According to r²SCAN+rVV10, yttrium-doped wurtzite AlN, 16.7% of cation sites, column-ordered along the c direction (relaxed lattice, Al40Y8N48 simulation cell) has a mean Born effective charge of Al (perpendicular to c) of 2.58 e, a mean Born effective charge of Al (along c) of 2.62 e, a mean Born effective charge of Y (perpendicular to c) of 3.30 e, a mean Born effective charge of Y (along c) of 3.48 e, a mean Born effective charge of N (perpendicular to c) of -2.70 e and a mean Born effective charge of N (along c) of -2.77 e. At the r²SCAN+rVV10 level, Hf0.5Zr0.5O2 (polar orthorhombic, Pca2_1) co-doped with Al on 6.25% and Si on 3.12% of cation sites, with charge-compensating vacancies on 1.56% of the O sublattice (fully relaxed Zr15Hf14Al2SiO63 supercell, one special quasi-random structure) (remark: the polar phase is strongly distorted) shows a mean Born effective charge of Al of 3.33 e, a mean Born effective charge of Hf of 5.18 e, a mean Born effective charge of Zr of 5.28 e, a mean Born effective charge of Si of 4.41 e and a mean Born effective charge of O of -2.58 e. At the r²SCAN+rVV10 level, ZrO2, tetragonal, S.G. P42/nmc, cation sites 3.12% Al and 3.12% Ta (fully relaxed Zr30AlTaO64 supercell, one special quasi-random structure) shows a mean Born effective charge of Al of 3.26 e, a mean Born effective charge of Zr of 5.43 e, a mean Born effective charge of Ta of 6.33 e and a mean Born effective charge of O of -2.69 e. At the r²SCAN+rVV10 level, wurtzite-type AlN with zinc substituted on 8.33% and tantalum on 4.17% of the cation sites (fully relaxed Al42Zn4Ta2N48 supercell, one special quasi-random structure) shows a mean Born effective charge of Al (perpendicular to c) of 2.58 e, a mean Born effective charge of Al (along c) of 2.73 e, a mean Born effective charge of Zn (perpendicular to c) of 1.77 e, a mean Born effective charge of Zn (along c) of 1.88 e, a mean Born effective charge of Ta (perpendicular to c) of 3.64 e and a mean Born effective charge of Ta (along c) of 4.17 e. At the r²SCAN+rVV10 level, wurtzite-type AlN with calcium substituted on 4.17% and silicon on 4.17% of the cation sites (fully relaxed Al44Ca2Si2N48 supercell, one special quasi-random structure) shows a mean Born effective charge of Al (perpendicular to c) of 2.54 e, a mean Born effective charge of Al (along c) of 2.69 e, a mean Born effective charge of Ca (perpendicular to c) of 2.16 e, a mean Born effective charge of Ca (along c) of 2.22 e, a mean Born effective charge of Si (perpendicular to c) of 3.07 e and a mean Born effective charge of Si (along c) of 3.20 e. At the r²SCAN+rVV10 level, wurtzite AlN with Ga on 12.5% of the cation sites and Gd on 12.5% of the cation sites (stress-free, one quasi-random Al36Ga6Gd6N48 cell) shows a mean Born effective charge of Al (perpendicular to c) of 2.59 e, a mean Born effective charge of Al (along c) of 2.72 e, a mean Born effective charge of Gd (perpendicular to c) of 3.19 e, a mean Born effective charge of Gd (along c) of 3.29 e, a mean Born effective charge of Ga (perpendicular to c) of 2.61 e and a mean Born effective charge of Ga (along c) of 2.82 e. At the r²SCAN+rVV10 level, wurtzite-type AlN with calcium substituted on 12.5% and tin on 12.5% of the cation sites (fully relaxed Al36Ca6Sn6N48 supercell, one special quasi-random structure) shows a mean Born effective charge of Al (perpendicular to c) of 2.58 e, a mean Born effective charge of Al (along c) of 2.68 e, a mean Born effective charge of Sn (perpendicular to c) of 3.19 e, a mean Born effective charge of Sn (along c) of 3.41 e, a mean Born effective charge of Ca (perpendicular to c) of 2.12 e and a mean Born effective charge of Ca (along c) of 2.18 e. According to r²SCAN+rVV10, polar orthorhombic (Pca21) Hf0.5Zr0.5O2 with Al on 3.12% of the cation sites, Ga on 3.12% of the cation sites and compensating vacancies on 1.56% of the O sites (stress-free, one quasi-random Hf15Zr15AlGaO63 cell) has a mean Born effective charge of Al of 3.31 e, a mean Born effective charge of Hf of 5.20 e, a mean Born effective charge of Zr of 5.29 e, a mean Born effective charge of Ga of 3.58 e and a mean Born effective charge of O of -2.61 e. According to r²SCAN+rVV10, wurtzite AlN with Zn on 16.7% of the cation sites and Hf on 16.7% of the cation sites ((0001) film at -3% biaxial strain, one quasi-random Al32Zn8Hf8N48 cell) has a mean Born effective charge of Al (perpendicular to c) of 2.63 e, a mean Born effective charge of Al (along c) of 2.73 e, a mean Born effective charge of Zn (perpendicular to c) of 1.75 e, a mean Born effective charge of Zn (along c) of 1.93 e, a mean Born effective charge of Hf (perpendicular to c) of 3.69 e and a mean Born effective charge of Hf (along c) of 3.92 e. At the r²SCAN+rVV10 level, In-substituted wurtzite AlN (33.3% cation-site substitution) ((0001) layer biaxially strained by 0%, one Al32In16N48 quasirandom cell, no configurational averaging) shows a mean Born effective charge of Al (perpendicular to c) of 2.58 e, a mean Born effective charge of Al (along c) of 2.70 e, a mean Born effective charge of In (perpendicular to c) of 2.70 e, a mean Born effective charge of In (along c) of 2.89 e, a mean Born effective charge of N (perpendicular to c) of -2.62 e and a mean Born effective charge of N (along c) of -2.77 e. At the r²SCAN+rVV10 level, Gd-substituted wurtzite Al0.75Sc0.25N (2.08% cation-site substitution) (fully relaxed Al35Sc12GdN48 supercell, one special quasi-random structure) shows a mean Born effective charge of Al (perpendicular to c) of 2.62 e, a mean Born effective charge of Al (along c) of 2.74 e, a mean Born effective charge of Sc (perpendicular to c) of 2.99 e, a mean Born effective charge of Sc (along c) of 3.25 e, a mean Born effective charge of Gd (perpendicular to c) of 3.19 e and a mean Born effective charge of Gd (along c) of 3.23 e. According to r²SCAN+rVV10, wurtzite AlN with Ca on 16.7% of the cation sites and Ta on 8.33% of the cation sites (stress-free, one quasi-random Al36Ca8Ta4N48 cell) has a mean Born effective charge of Al (perpendicular to c) of 2.62 e, a mean Born effective charge of Al (along c) of 2.73 e, a mean Born effective charge of Ca (perpendicular to c) of 2.17 e, a mean Born effective charge of Ca (along c) of 2.22 e, a mean Born effective charge of Ta (perpendicular to c) of 3.67 e and a mean Born effective charge of Ta (along c) of 4.13 e.